Computed values

| compound | space group | experiment | theory | remark | result |
|---|---|---|---|---|---|
| Bi4As2Se3O | Cm, monoclinic | - | r2SCAN | - | calculated electronic band gap 0.6 eV |
| SnO2 | I-4, tetragonal | SnO2 (tetragonal, P42/mnm): formation enthalpy = -577.6 kJ/mol, or -1.995 eV/atom (298.15 K) | PBEsol | - | formation enthalpy -1.3 eV atom⁻¹ |
| Ba3Hf2ZrO9 | Cmmm, orthorhombic | - | r2SCAN | - | calculated minimum direct band gap 4.153 eV |
| CsLiPtF6 | P312, trigonal | - | LDA | doubtful: it includes the strain energy of another functional's geometry | formation enthalpy -2.3 eV atom⁻¹ |